{"formula": "reactant complex of the protolysis reaction MoOCl₃ + (CH₃)₃CNH₂ → MoO((CH₃)₃CNH)Cl₂ + HCl in the gas phase", "case": "spin doublet", "xc": "ωB97X-D3(BJ)", "Mo-Cl bond length (bond that breaks during the reaction) [angstrom]": 2.32, "Mayer bond order for the molybdenum–chlorine bond that undergoes cleavage in the reaction": 0.94, "H-N bond length (bond that breaks during the reaction) [angstrom]": 1.02, "Mayer bond order for the hydrogen–nitrogen bond that undergoes cleavage in the reaction": 0.94, "Mo-N internuclear distance for the bond formed in going from reactants to products [angstrom]": 2.23, "Mo–N Mayer BO (bond made in the reaction)": 0.48}
{"formula": "isolated-molecule transition state of the protolysis MoOCl₃ + HN(CH₃)₂ → MoO(N(CH₃)₂)Cl₂ + HCl", "case": "reaction path with spin multiplicity 2", "xc": "ωB97X-D3(BJ)", "length of the breaking Mo–Cl bond [angstrom]": 2.81, "breaking-bond Mo-Cl MBO": 0.37, "length of the breaking H–N bond [angstrom]": 1.74, "breaking-bond H-N MBO": 0.09, "distance between the Mo and N atoms of the bond being made [angstrom]": 1.97, "Mayer bond order of the forming Mo-N bond": 0.89}
{"formula": "complex of MoO(CH₃)₄ with Al(CH₃)₂Cl formed when MoO(CH₃)₃Cl and Al(CH₃)₃ exchange ligands in the gas phase", "case": "spin multiplicity 1", "xc": "ωB97X-V", "Mo-Cl bond length (bond that breaks during the reaction) [angstrom]": 2.79, "Mayer bond order for the molybdenum–chlorine bond that undergoes cleavage in the reaction": 0.47, "Al-C bond length (bond that breaks during the reaction) [angstrom]": 4.67, "Mayer bond order for the aluminum–carbon bond that undergoes cleavage in the reaction": 0.00, "Mo-C internuclear distance for the bond formed in going from reactants to products [angstrom]": 2.16, "Mo–C Mayer BO (bond made in the reaction)": 1.07}
{"formula": "gas-phase insertion MoCp2Cl2 + SiCl2 → Mo(SiCl3)Cp2Cl", "xc": "ωB97X-D3(BJ)", "r(Mo···Cl) in the product (cleaved bond) [angstrom]": 3.90, "Mayer bond order (MBO) of the cleaved Mo–Cl bond in the product": 0.03, "d(Mo–Si) of the new bond in the product [angstrom]": 2.48, "Mayer bond order of the product's new molybdenum–silicon bond": 0.85, "d(Si–Cl) of the new bond in the product [angstrom]": 2.07, "Mayer bond order of the product's new silicon–chlorine bond": 1.13}
{"formula": "gas-phase formation of MoOClF₃ and SiCl₃F from MoOF₄ and SiCl₄ via ligand exchange", "xc": "ωB97X-D3(BJ)", "Mo–Cl internuclear separation for the new bond in the first-listed product [angstrom]": 2.26, "first-product Mayer bond order for the newly created Mo–Cl bond": 1.08, "q_Mo (Hirshfeld, product 1) [e]": 1.05, "Si–F internuclear separation for the new bond in the second-listed product [angstrom]": 1.58, "Mayer bond order of the new Si-F bond in the second product": 1.18, "Hirshfeld (stockholder) charge on the second product's Si atom [e]": 0.42}
{"formula": "reaction of MoOCl₄ with HBr to form MoOBrCl₃ and HCl in the gas phase", "xc": "ωB97X-D3(BJ)", "length of the first reactant's molybdenum–chlorine bond undergoing reaction [angstrom]": 2.27, "Mo-Cl Mayer BO (reacting bond, reactant 1)": 1.09, "Hirshfeld charge of Mo in the first reactant [e]": 0.82, "second reactant's reacting H–Br bond length [angstrom]": 1.42, "H–Br Mayer bond order in the second reactant (reacting bond)": 0.99}